Computed values

According to DFT (PBEsol), cubic Ba$_2$AlTaO$_6$ [Fm$\bar{3}$m, No. 225] has an elastic-constant Debye temperature T$_D$ of 528.6 K.
According to DFT (PBE), rhombohedral ScGaAl$_2$O$_6$ [R3, No. 146] has an elastic-constant Debye temperature T$_D$ of 733.2 K.
According to rev-vdW-DF2, NaCl-type SnS has an elastic-constant Debye temperature T$_D$ of 286.6 K. When SnS (Pnma) is measured, the Debye temperature is 198 K (from elastic constants, ultrasonic pulse echo).
At the SevenNet-l3i5 (machine-learned potential) level, tetragonal CdSnAs$_2$ [P$\bar{4}$m2, No. 115] shows an elastic-constant Debye temperature T$_D$ of 189.6 K. When CdSnAs2 (chalcopyrite, I-42d) is measured, the Debye temperature is 234 K (calorimetric, 0 K value, low-temperature specific heat).
According to DFT (PBEsol), InAl3O6 [R-3] has an elastic-constant Debye temperature T$_D$ of 721.6 K.
At the DFT (PBE) level, monoclinic In$_2$Ga$_3$As$_5$ [C2, No. 5] shows an elastic-constant Debye temperature T$_D$ of 279.6 K.
According to PET-OMat-S (machine-learned potential), hexagonal HfZr$_2$N$_3$ [P6$_3$/mmc, No. 194] has an elastic-constant Debye temperature T$_D$ of 561.1 K.
At the DFT (PBEsol) level, tetragonal ScGaB$_2$N$_4$ [P$\bar{4}$2m, No. 111] shows an elastic-constant Debye temperature T$_D$ of 690.4 K.
At the DFT (PBE) level, rhombohedral Sc$_3$InN$_4$ [R$\bar{3}$m, No. 166] shows an elastic-constant Debye temperature T$_D$ of 694.0 K.
At the r2SCAN meta-GGA level, hexagonal GaN shows an elastic-constant Debye temperature T$_D$ of 637.8 K. In experiments on GaN (P63mc), the Debye temperature is 600 K (wurtzite).
At the MACE-MPA-0 (machine-learned potential) level, monoclinic GaTaO$_4$ [C2, No. 5] shows an elastic-constant Debye temperature T$_D$ of 276.6 K.
At the GFN1-xTB (tight binding) level, monoclinic C$_7$Sn [Cm, No. 8] (remark: doubtful: it relaxed to a cell whose proportions differ from the given one's by over 8%) shows an elastic-constant Debye temperature T$_D$ of 650.9 K.